Q: What does r2SCAN meta-GGA give for ZnMn<sub>2</sub>Se<sub>4</sub> (space group Fd-3m)?
A: The maximum local moment m<sub>max</sub> is 3.97 Bohr magnetons, the μ_0M_s is 0.62 T, the modulus of the electron spin polarization P(E<sub>F</sub>) is 100 % and the min(E<sub>non</sub>-FM) − E<sub>FM</sub> is 60 meV per magnetic atom.

Task: estimate the r2SCAN meta-GGA result for Ta<sub>2</sub>Be<sub>3</sub>Ga (space group P6<sub>3</sub>/mmc).
Answer: computed band gap E<sub>g</sub> 0.00 eV

Q: What does r2SCAN meta-GGA give for CsLiAlF<sub>5</sub> (space group P-6m2)?
A: The cell volume per atom is 17.1 A^3/atom.

Task: estimate the r2SCAN meta-GGA result for LuAcWO<sub>6</sub> (space group P6<sub>3</sub>22).
Answer: cell volume per atom 15.2 A^3/atom

Task: estimate the PBE0 result for PbLuAgF<sub>6</sub> (space group P-62c).
Answer: cell volume per atom 13.5 A^3/atom

Task: estimate the HSE06+D3 result for PdPtBr<sub>4</sub> (space group R-3).
Answer: magnetic moment per atom 0.00 Bohr magnetons per atom

Task: estimate the HSE06 under pressure (with r²SCAN+rVV10's cells and pressures) result for CsYMgTe<sub>2</sub>S (space group Cmcm).
Answer: change in the lowest direct HSE06 energy gap per unit volumetric strain 1.81 eV

Task: estimate the r2SCAN meta-GGA result for ordered Mn<sub>3</sub>Ga<sub>0.5</sub>Al<sub>0.5</sub>C (space group P4/mmm).
Answer: magnetic moment per atom 0.00 Bohr magnetons per atom

Q: What does r²SCAN+U give for RbVF<sub>4</sub> (space group Cmcm)?
A: The cell volume per atom is 16.4 A^3/atom.

Q: What does r²SCAN+U give for FeSbO<sub>3</sub> (space group R3m)?
A: The maximum local moment m<sub>max</sub> is 3.88 Bohr magnetons, the μ_0M_s is 0.00 T and the min(E<sub>non</sub>-FM) − E<sub>FM</sub> is -189 meV per magnetic atom.

Q: What does r2SCAN meta-GGA give for CuAl2Si2N5 (space group P21)?
A: The formation energy is -1.18 eV/atom.

Q: What does HSE06 hybrid DFT give for BeSiO<sub>3</sub> (space group Aem2) (remark: without LO-TO splitting)?
A: The highest-frequency Γ mode without LO–TO splitting is 1136 cm⁻¹.

Q: What does HSE06 hybrid DFT give for Ca<sub>2</sub>Al<sub>2</sub>Se<sub>5</sub> (space group P2<sub>1</sub>)?
A: The computed minimum direct band gap is 3.39 eV.

Task: estimate the HSE06 hybrid DFT result for BaNiS<sub>2</sub> (space group I2<sub>1</sub>2<sub>1</sub>2<sub>1</sub>).
Answer: formation energy -1.43 eV/atom

Q: What does r2SCAN meta-GGA give for RbLiSiF<sub>6</sub> (space group F-43m)?
A: The magnetic moment per atom is 0.00 Bohr magnetons per atom.

Task: estimate the r2SCAN meta-GGA result for ReCl4 (space group Pm-3m).
Answer: magnetic moment per atom 0.00 Bohr magnetons per atom

Task: estimate the r2SCAN meta-GGA result for Sc<sub>5</sub>Ni<sub>4</sub>Cd (space group P4/mmm).
Answer: modulus of elasticity in shear 43 GPa and E 113 GPa

Q: What does DFT (PBE) give for BaZnB<sub>2</sub>O<sub>5</sub> (space group C2)?
A: The formation energy is -2.41 eV/atom.

Task: estimate the r2SCAN meta-GGA result for bismuth fluoride (space group P6<sub>3</sub>/m).
Answer: density 7.30 g cm⁻³ and E<sub>coh</sub> per atom 3.82 eV/atom
In experiments on BiF3 (cubic, Fm-3m), the density is 8.3 g/cm³ (298 K). In experiments on BiF3 (phase not stated), the cohesive energy is 3.47 eV per atom (heats of formation).

Q: What does DFT (PBE) give for LaIn3 (space group P63/mmc)?
A: The magnetic moment per atom is 0.00 Bohr magnetons per atom.

Task: estimate the r²SCAN+rVV10 result for magnesium tetrahydroaluminate (space group C2/m).
Answer: cell volume per atom 9.4 A^3/atom

Q: What does r2SCAN meta-GGA give for Cu<sub>2</sub>HgS<sub>2</sub> (space group P2<sub>1</sub>/c)?
A: The cell volume per atom is 17.6 A^3/atom.

Q: What does a fit to the RPA's screening (on r²SCAN's bands) give for ordered K<sub>2</sub>Cd<sub>0.5</sub>Zn<sub>0.5</sub>S<sub>2</sub> (space group I222)?
A: The range-separation parameter is 1.21 Å⁻¹.

Q: What does r2SCAN meta-GGA give for Sr<sub>4</sub>CoO<sub>5</sub> (space group Cmcm)?
A: The formation energy is -2.59 eV/atom.